{"formula": "C", "sg": "Fd-3m", "case": "(110) surface, 18.9 Å film, hydrogen-capped", "xc": "HSE06@PBE", "calculated band-gap energy [eV]": 2.66, "expt.": "bulk C (diamond, Fd-3m): band gap 5.5 eV (298 K)"}
{"formula": "(101̄0) wurtzite aluminum phosphide surface", "case": "10.0 Å thin film", "xc": "HSE06@PBE", "calculated band-gap energy [eV]": 2.58, "expt.": "bulk AlP (F-43m): band gap 2.52 eV"}
{"formula": "(0 1 0) Al₄PAsSb₂ surface", "sg": "No. 8", "case": "4.1 Å thin film", "xc": "DFT-HSE06", "calculated band-gap energy [eV]": 2.52}
{"formula": "In5GaAsSb5", "sg": "Cm", "xc": "DFT-r2SCAN", "calculated band-gap energy [eV]": 0.00}
{"formula": "Mo2SeS3", "case": "sheet", "xc": "DFT-PBEsol", "calculated band-gap energy [eV]": 1.73}
{"formula": "(0 1 0) Na₃In₂CoO₆ surface", "sg": "No. 12", "case": "9.4 Å thin film", "xc": "DFT-r2SCAN", "calculated band-gap energy [eV]": 1.13}
{"formula": "Li₂ClBr", "sg": "No. 156", "xc": "DFT-PBE", "calculated band-gap energy [eV]": 5.22}
{"formula": "SrCdSnH2", "sg": "P3m1", "xc": "DFT-HSE06", "remark": "doubtful: the step to a band edge, which was taken from another method's bands, may not hold here", "calculated band-gap energy [eV]": 0.00}